- Sn<sub>2</sub>Se<sub>3</sub> (tin selenide) [R-3c, no. 167], (0001) surface plane, 6.5 Å thin film: DFT (PBEsol) ionization potential 5.01 eV
- TaV<sub>2</sub> Laves phase [Fd-3m, no. 227], Ca-for-Ta substitution, substituted fraction x = 1/8: DFT (PBEsol) N(E) within ~0.4 eV of E<sub>F</sub> 1.358 states/eV per atom
- chalcopyrite AlCuSe<sub>2</sub>, Hg-for-Al substitution, substituted fraction x = 1/8: r2SCAN+D3(BJ)+SOC substitution energy 2.25 eV
- Na<sub>2</sub>ZrCl<sub>6</sub> (sodium zirconium chloride) [R-3, no. 148], 2D slab, 4-layer-thick film: r2SCAN+D3(BJ)-ATM EA 4.26 eV
- Ge<sub>9</sub>SiSn<sub>2</sub> [Cm, no. 8]: HSE06 hybrid DFT calculated energy separation between the highest filled and lowest empty states 0.000 eV
- AgBr<sub>2</sub>GaI<sub>2</sub> [P1, no. 1], neutral Ag antisite on the I site (site 2 of 2), 30-atom supercell, referenced to the pure elements: r2SCAN meta-GGA ΔE<sub>f</sub> 1.93 eV
- intermetallic PtPd<sub>3</sub>Ni<sub>4</sub> [I4/mmm, no. 139]: EAM (force field) average volume per atom 12.9 Å³/atom
- CuCd<sub>2</sub>InS<sub>4</sub> (copper cadmium indium sulfide) [I-42m, no. 121]: PET-OMat-S (machine-learned potential) (remark: without LO-TO splitting) highest optical phonon frequency at Γ 290 cm⁻¹
- As<sub>2</sub>HfP<sub>2</sub>Ti<sub>3</sub> [P3m1, no. 156]: HSEsol N(E) within ~0.2 eV of E<sub>F</sub> 0.248 states/eV per atom
- Y5Au4Al [P4/mmm], (110) surface, 7.5 Å film: r2SCAN+SOC vacuum work function 3.41 eV
- half-Heusler CuMgSb(110) slab [F-43m, no. 216], 4.4 Å thin film: DFT (PBEsol) calculated bandgap 0.00 eV
- Ni2GaP [P21/c], (010) surface, 8.4 Å film: HSE06 hybrid DFT N(E) within ~0.2 eV of E<sub>F</sub> 0.375 states/eV per atom
- CaLa<sub>2</sub>Te<sub>3</sub> (calcium lanthanum telluride) [P-3m1, no. 164], (10-10) surface plane, 15.5 Å thin film: HSE06 hybrid DFT calculated bandgap 0.00 eV
- Cs2Rb2OAt2 [I4/mmm], (100) surface, 5.7 Å film: HSE06 hybrid DFT ⟨d<sub>NN</sub>⟩ 2.997 angstrom, height difference between the highest and lowest nuclei in the film 3.879 angstrom, minimum nearest-neighbour distance 2.644 angstrom
- AsP<sub>5</sub>Y<sub>6</sub>(010) slab [C2/m, no. 12], 6.0 Å thin film: r2SCAN meta-GGA E<sub>surf</sub> 1.74 J m-2
- intermetallic Zr<sub>3</sub>IrNi<sub>2</sub>Zn<sub>3</sub>(10-10) slab [P-62m, no. 189], 6.1 Å thin film: DFT-LDA (remark: doubtful: it includes the strain energy of another functional's geometry) E<sub>surf</sub> 2.60 J m-2